First-principles data

clean GaAs(110), neutral C atom on As's site, 1.35 nm² cell; r²SCAN+rVV10; mean C–host bond length with C in the top atomic layer: 1.98 angstrom; d_mean of the C–host bonds, C in the 2nd atomic layer: 2.02 angstrom; average bond distance ⟨r⟩ to the surrounding host atoms for C in the third atomic plane: 2.04 angstrom; mean length of the C atom's bonds to the host (in the fourth atomic layer): 2.04 Å; mean C-host bond distance (C in the 6th atomic layer): 2.04 angstrom